| Formula | Space group | Case | Method | Remark | Result |
|---|---|---|---|---|---|
| reaction of AlH(CH₃)₂ with CH₃CH₂OH to form Al(CH₃CH₂O)(CH₃)₂ and H₂ in the gas phase | - | - | r²SCAN-D4//ωB97X-D3(BJ) | - | enthalpy of reaction at 298 K -140.0 kJ/mol |
| three-coordinated Si bonded to one Ge, one O and one Si near the interface of HfO₂/SiO₂ on Si₀.₅Ge₀.₅(001) biaxially strained to Si | - | 0.7 Å into the Si0.5Ge0.5 from interface 1, the upper (001) face of Si0.5Ge0.5 against SiO2, total charge 0, reaction: Si• + H2 → Si-H + H | HSE06 | one path at one site in one model; this method missed its lab check | E(separated products) − E(separated reactants) 1.01 eV |
| antipolar Pbca HfO₂ co-doped with 12.5% La and 6.25% Si on the cation sublattice and charge-compensated by 3.12% vacancies on the O sublattice | - | no applied stress, one SQS realization with cell contents Hf₂₆La₄Si₂O₆₂ | HSE06 on r²SCAN+rVV10 geometries | not checked against measurements | highest occupied level relative to that of the polar Pca2_1 phase, aligned at the anions -0.01 eV; anion-aligned conduction band edge, with the polar Pca21 phase's conduction band edge as zero -0.12 eV |
| GeH₄ on θ = 0.5 ML O (threefold hollows, 2×1) on W(110) | - | coverage 0.88 × 10¹⁴ cm⁻², molecular state | r²SCAN+rVV10 | not checked against measurements; at best metastable, as a reacted form is lower in r2SCAN+rVV10 | adsorption energy (negative if bound) -0.42 eV |
| Mo3Al | Pm-3n | Sc migration by the vacancy mechanism, on Mo's site, paired with a vacancy of Mo | optB86b-vdW on r²SCAN geometries | not checked against measurements | solute–vacancy binding energy (positive = attractive) 0.70 eV |
| hexagonal GaN | - | pair made of a native nitrogen interstitial and a substitutional silicon impurity at the gallium site, most stable geometry for each charge state | HSE06 | not checked against measurements | Fermi level above EV at which the stable charge state changes between +1 and 0, for a hydrostatic volume change of -1.5% 1.778 eV; Fermi level above EV at which the stable charge state changes between +1 and 0, for a hydrostatic volume change of +1.5% 1.796 eV; thermodynamic transition level ε(+1/0) relative to the valence band maximum under -2% biaxial strain in the (001) plane 1.624 eV; thermodynamic transition level ε(+1/0) relative to the valence band maximum under +2% biaxial strain in the (001) plane 1.643 eV; Fermi level above EV at which the stable charge state changes between +1 and 0, for the lowest-energy defect orientation at -1% strain under uniaxial stress along [100] 1.733 eV; Fermi level above EV at which the stable charge state changes between +1 and 0, for the lowest-energy defect orientation at +1% strain under uniaxial stress along [100] 1.759 eV |
| magnesium interstitial in amorphous ZrO₂ | - | EF at midgap | DD-PBE0 on r²SCAN geometries | not checked against measurements; a learned potential made the glass | preferred charge state 2 e |
| the aqueous conversion of [Fe(C5H8NO4)(OH)(H2O)3]⁺ (octahedral, sextet, ligand bound by 1 amine N and 1 carboxyl O, protonated at carboxyl O) to [Fe(C5H8NO4)(OH)(H2O)3]⁺ (octahedral, sextet, ligand bound by 2 carboxyl O, protonated at amine N) | - | ligand, in any protonation state: L-glutamate | ωB97M-V/SMD//B3LYP-D4 with 12 explicit outer waters and a learned potential's vibrations | not checked against measurements; unsure by about 10 kJ/mol | ΔG°(25 °C) 26.0 kJ/mol |
| t-Hf₀.₅Zr₀.₅O₂ (100) slab in vacuum (P42/nmc, 8 cation layers) | - | orientation referred to a 3.6 Å × 3.6 Å × 5.2 Å cell, cation planes alternately Hf and Zr, peroxide formed by adding 1 O per 37 Å² to each face | one-shot HSE06 on r²SCAN+rVV10 orbitals and geometries | this method missed its lab check; it may have no barrier to the lower form; only metastable; the k-mesh can miss a band edge | bulk-based ionization potential (IP) of the surface with higher E_vac 7.73 eV; bulk-referenced IP of the surface with the lower vacuum energy 7.70 eV |
| amorphous In-Ga oxide (In:Ga = 1:5) | - | O atom (neighbours Ga at 1.88 Å (which has 5 O), In at 2.01 Å (4 O), In at 2.09 Å (6 O)), defect-free, quenched sample 7, 1 eV broadening, energy scale calibrated to ZnO's measured peak | LAK with a full core hole on r²SCAN geometries | such values missed their lab check; a learned potential made the glass | E_onset (O K-edge, σ = 0.25 Mb) 530.83 eV; spectral centroid Ec of the oxygen K-edge absorption in the range 528 to 548 eV 538.56 eV; 1st peak energy in O K-XANES (of 6 peaks) 531.3 eV; O K-edge photoabsorption peak location (no. 2 of 6) 533.4 eV; O K-edge absorption peak energy (3rd of 6 peaks) 535.5 eV; energy of the 4th of 6 peaks in the oxygen K-edge X-ray absorption spectrum 537.9 eV |
| clean 2×1-reconstructed Si(001) surface | - | band of the rock of BH2 bonded to Si and Sn (one mode per cell) at the reacting site after the step BH3(g) → BH2* + H* (at the two atoms of one dimer (bare Si and bare Sn)), cell area 2.4 nm² | PBEsol | the product may have lower forms | harmonic vibrational frequency 515 1/cm |
| reaction cyclo[CH2CH2CH2CHCHCH]* → chd* + H* on Al/Ru-terminated RuAl(110) | - | chd: 1,3-cyclohexadiene | RPBE//rev-vdW-DF2 | not checked against measurements | energy change of the surface reaction, each species adsorbed on its own -0.26 eV |